| Formula | System | Functional | Remark | Result |
|---|---|---|---|---|
| monoclinic Ga₂O₃ | complex of a nitrogen-on-oxygen substitution and the hydrogen interstitial, charge 0, on the O site with 3 Ga at 1.84 to 1.94 Å, atom: Ga with 3 O at 1.83 to 1.89 Å and 1 N at 1.88 Å, 1.9 Å from the defect | PBEsol ΔSCF on r2SCAN geometries | such values missed their lab check, which had only other elements | core-level Ga 2p binding-energy shift (relative to the same site in the perfect crystal) -0.18 eV; core-level Ga 2p binding-energy shift (relative to the mean over Ga's sites in the perfect crystal) -0.11 eV |
| wurtzite AlN with Ga on 4.17% of the cation sites and Lu on 4.17% of the cation sites | stress-free, one quasi-random Al44Ga2Lu2N48 cell, single domain | PBEsol | not checked against measurements | piezoelectric constant e33 1.60 C/m²; piezoelectric constant e31 -0.64 C/m²; piezoelectric constant e15 -0.34 C/m²; piezoelectric constant e31,f of a clamped film -1.17 C/m² |
| reaction of HBr with In(OH)₂(H₂O)–NH₂ (model compound for InN) that cleaves the In–N linkage in aqueous solution | 3 additional explicit water molecules, 1 M preassociated etchant, incoming ligand binds to the metal first | LC-ωPBE-D3(BJ)/SMD//B3LYP-D4 | this method missed its lab check; the metal has fewer neighbors than in many solids, so may react far more easily than its film; the metal may hold too few waters; ωB97M-V's barriers on metals are below measured ones | Gibbs energy barrier at 25 °C (largest rise from the reactants or any minimum reached first) 43.8 kJ/mol; log10 of the Eyring rate per bond in s⁻¹ (25 °C, 1 mol/L of preassociated etchant) 5.1 |
| adsorbed cyclopentadiene (C5H6) on Rh(211) | - | r2SCAN+rVV10//rev-vdW-DF2 | the same calculation in rev-vdW-DF2 missed its lab check; the slab's lower magnetic state isn't used | adsorption energy (negative if bound) -3.13 eV; formation energy (against CH4(g) and H2(g)) 3.63 eV |